Computed values

formula  system  functional  remark  result
reaction Rh(C2H4)2(acac)* → Rh(CH3C(O)CHC(CH2)O)(C2H4)2* + H* on Rh(211) precovered with 11.2 H per nm²  1.78 nm² cell, acac: acetylacetonate  harmonic transition-state theory on RPBE//rev-vdW-DF2  any barrier to entering the layer is left out; may be too fast, as any rise to the separated fragments isn't counted  log10 of the reactive sticking probability at 300 °C, assuming no blocking by the layer -18.5
reaction Cu(P(CH3)3)(acac)* → Cu(CH3C(O)CHC(CH2)O)(P(CH3)3)* + H* on Al-terminated θ-CuAl2(001) precovered with 2.7 CH3CH(CH2)CH3 per nm²  1.83 nm² cell, acac: acetylacetonate  harmonic transition-state theory on r2SCAN+rVV10//rev-vdW-DF2  the same calculation in rev-vdW-DF2 missed its lab check on clean surfaces' barriers; the surface itself rearranges; the layer rearranges into a higher form than its reference, and a lower one may exist; the search may have missed a lower arrangement of the layer; may be too fast, as any rise to the separated fragments isn't counted  log10 of the reactive sticking probability at 300 °C, assuming no blocking by the layer 0.0
the reaction CH3CH(CH3)OH* → CH3C(CH3)OH* + H* on Ru(0001) precovered with 1.9 chd per nm²  1.59 nm² cell, chd: 1,3-cyclohexadiene  harmonic transition-state theory on rev-vdW-DF2  this method missed its lab check on clean surfaces' barriers; any barrier to entering the layer is left out; may be too fast, as any rise to the separated fragments isn't counted  log10 of the reactive sticking probability at 300 °C, assuming no blocking by the layer -4.1
elementary step BH$_3$* ⟶ BH$_2$* + H* on an Ir(111) surface precovered with hexafluoroacetylacetonate at 1.9 nm⁻²  1.61 nm² cell, hfac: hexafluoroacetylacetonate  harmonic transition-state theory on RPBE//rev-vdW-DF2  any barrier to entering the layer is left out; no saddle was found on the path  log10 of the reactive sticking probability at 300 °C, assuming no blocking by the layer 0.0
the reaction WOCl4* → WOCl3* + Cl* on Si-terminated tetragonal WSi2(112) precovered with 3.2 N(CH3)2 per nm²  1.24 nm² cell  harmonic transition-state theory on RPBE//rev-vdW-DF2  the layer rearranges into a higher form than its reference, and a lower one may exist; any barrier to entering the layer is left out; may be too fast, as any rise to the separated fragments isn't counted  log10 of the reactive sticking probability at 300 °C, assuming no blocking by the layer -17.1
reaction Sc(MeCp)3* → Sc(MeCp)2* + (MeCp)* on Al/Sc-terminated Al3Sc(111) precovered with 2.5 CH3CH(CH2)CH3 per nm²  A = 2.03 nm²  harmonic transition-state theory on r2SCAN+rVV10//rev-vdW-DF2  the same calculation in rev-vdW-DF2 missed its lab check on clean surfaces' barriers; the barrier may be too high, as the path starts above the reactants' lowest state; any barrier to entering the layer is left out; only an estimate, as no saddle converged; may be too fast, as any rise to the separated fragments isn't counted  log10 of the reactive sticking probability at 300 °C, assuming no blocking by the layer -5.3
reaction AlH3(N(CH3)3)* → AlH3* + N(CH3)3* on Al-terminated Al3Ta(110) precovered with 7.2 Br per nm²  A = 1.4 nm²  harmonic transition-state theory on r2SCAN+rVV10//rev-vdW-DF2  the same calculation in rev-vdW-DF2 missed its lab check on clean surfaces' barriers; the layer has a lower arrangement that the search missed; the surface itself rearranges; may include a further rebuilding of the surface; the saddle is mainly another motion than the bond's breaking; may be too fast, as any rise to the separated fragments isn't counted  log10 of the reactive sticking probability at 300 °C, assuming no blocking by the layer -0.2
CH$_3$OH* dissociation into CH$_3$* and OH* on Mo(321) with 1.2 preadsorbed C$_6$H$_6$ per nm²  A = 1.67 nm²  harmonic transition-state theory on r2SCAN+rVV10//rev-vdW-DF2  the same calculation in rev-vdW-DF2 missed its lab check on clean surfaces' barriers; any barrier to entering the layer is left out  log10 of the reactive sticking probability at 300 °C, assuming no blocking by the layer 0.0
H transfer to the surface (Si$_2$H$_6$* → SiH$_3$SiH$_2$* + H*) on the Si-terminated TaSi$_2$(10$\bar{1}$2) slab with a preadsorbed F layer of 15.7 atoms nm⁻²  A = 1.53 nm²  harmonic transition-state theory on r2SCAN+rVV10//rev-vdW-DF2  the same calculation in rev-vdW-DF2 missed its lab check on clean surfaces' barriers; the layer has a lower arrangement that the search missed; the surface itself rearranges; counts from the reactant's rearranged layer; the search may have missed a lower arrangement of the layer; may include a further rebuilding of the surface  log10 of the reactive sticking probability at 300 °C, assuming no blocking by the layer -6.3
dissociation of Al(C$_2$H$_5$)$_3$* into Al(C$_2$H$_5$)$_2$* and C$_2$H$_5$* on the Al-terminated RuAl(100) slab precovered by PF$_3$ at 1.9 per nm²  A = 1.07 nm²  harmonic transition-state theory on RPBE//rev-vdW-DF2  no saddle, and the path may rise further; may be too fast, as any rise to the separated fragments isn't counted  log10 of the reactive sticking probability at 300 °C, assuming no blocking by the layer -10.2
SiFI3* dissociation to SiI3* + F* over Si-terminated HfSi(210) (lattice constants b < c < a)  -  harmonic transition-state theory on RPBE//rev-vdW-DF2  it probably has a faster way to split  log10 of the probability of reaction per surface impingement from the gas at 300 °C -4.3
reaction AlCl3* → AlCl2* + Cl* on Al-terminated Al3Ti(110) precovered with 3.6 CH3CH(CH3)O per nm²  in-plane cell area 1.4 nm²  harmonic transition-state theory on r2SCAN+rVV10//rev-vdW-DF2  the same calculation in rev-vdW-DF2 missed its lab check on clean surfaces' barriers; the layer rearranges into a higher form than its reference, and a lower one may exist; no saddle was found on the path; may be too fast, as any rise to the separated fragments isn't counted  log10 of the reactive sticking probability at 300 °C, assuming no blocking by the layer 0.0